## Ba4In6O13 (Iba2)
r2SCAN meta-GGA results
switching barrier upper bound: 36.5 meV/atom
polar well depth upper bound: -23.9 meV/atom
ideal switching field upper bound: 64.2 MV/cm
non-polar reference's energy above the crystal: 17.1 meV/atom

## BaNiFeF7 (Cc)
r2SCAN+U results
switching barrier upper bound: 172 meV/atom
polar well depth upper bound: 132 meV/atom
ideal switching field upper bound: 1114 MV/cm
non-polar reference's energy above the crystal: 132 meV/atom

## orthorhombic La3AsO6 (Cmc2_1)
r2SCAN meta-GGA results
switching barrier upper bound: 171 meV/atom
polar well depth upper bound: 171 meV/atom
ideal switching field upper bound: 130 MV/cm
non-polar reference's energy above the crystal: 171 meV/atom

## monoclinic Ca3Cu3(AsO4)4 (C2)
r2SCAN meta-GGA results
switching barrier upper bound: 148 meV/atom
polar well depth upper bound: 148 meV/atom
ideal switching field upper bound: 55.2 MV/cm
non-polar reference's energy above the crystal: 148 meV/atom